orthorhombic Ni5Si (Pmmn), neutral Ni vacancy defect (site 2 of 3), 24-atom cell, Ni-rich growth conditions | DFT (PBEsol) | defect formation energy: 1.43 eV
rhombohedral MgCdZn2O4 (R3m), neutral Cd vacancy defect, 32-atom supercell | PBEsol+D3(BJ) | net spin moment of the cell: 1.941 μB | largest spin moment on one atom: 0.526 μB
In2GaAlTe4 (C2), (100) surface, 17.6 Å film | HSE06 hybrid DFT | calculated smallest direct gap: 1.403 eV
trigonal sodium hexachloromolybdate(III) (Na3MoCl6) (P-31c), substitutional vanadium impurity at the Mo site, 1 of 4 replaced | MACE-MPA-0 (machine-learned potential) | substitution energy: -1.50 eV